Computed values

An O atom (bonded to 1 In, 1 Ga and 1 Zn; 2.95 Å from the defect) at an O vacancy (charge +2; the missing O was bonded to 3 In and 1 Zn; nearest metals In at 2.1 Å, Zn at 2.2 Å, In at 2.4 Å, In at 2.9 Å and Ga at 3.0 Å) in amorphous InGaZnO$_{4}$ (a-InGaZnO$_{4}$) was studied in r2SCAN meta-GGA (remark: not checked against measurements; a learned potential made the glass; without the cell's charged background, about 0.2 eV higher per unit of positive charge; with the core hole its sign may differ), where its initial-state O 1s core-level binding energy shift relative to the O average in the defect-free film equals 0.23 eV and its O 1s BE shift (initial state only, same atom, defective minus pristine) equals 0.21 eV.